Simulation summary

Within DFT-PBEsol, AgCrSeTe in R3m (at 8 GPa) (remark: doubtful) is found to have a longest Ag bond length in the first coordination shell of 2.730 angstrom. Within DFT-PBE, Ag2Tl2AsCl in Pmn21 (+2% uniaxial strain along [001]) is found to have a longest Ag bond length in the first coordination shell of 2.727 angstrom and a mean strain normal to the load axis of -1.174 %. Within DFT-PBEsol, orthorhombic AgLiS2 in Pnnm is found to have a longest Ag bond length in the first coordination shell of 2.389 angstrom. orthorhombic Sn2In2Ag in Fmm2 (at p = 1 GPa) was studied in DFT-PBEsol, where its longest Ag bond length in the first coordination shell equals 3.536 angstrom and its volume strain ε_V equals -1.703 %. orthorhombic InAgAsCl in I2_12_12_1 ((001)-plane biaxial strain: +1%) was studied in DFT-PBE, where its longest Ag bond length in the first coordination shell equals 2.542 angstrom and its relative change in the (001) interplanar spacing equals -1.035 %. Within DFT-r2SCAN, Ag3In3Bi2 in Pm (-1% biaxial strain in the (001) plane) is found to have a longest Ag bond length in the first coordination shell of 3.536 angstrom and a relative change in the (001) interplanar spacing of 1.734 %. orthorhombic AlAgTe2 in Amm2 (at p = 1 GPa) was studied in PBE+D3(BJ), where its longest Ag bond length in the first coordination shell equals 2.923 angstrom and its volume strain ε_V equals -2.744 %. Within DFT-PBEsol, orthorhombic Cu3AgTi4 in Amm2 ((001)-plane biaxial strain: -1%) is found to have a longest Ag bond length in the first coordination shell of 2.763 angstrom and a relative change in the (001) interplanar spacing of 1.284 %.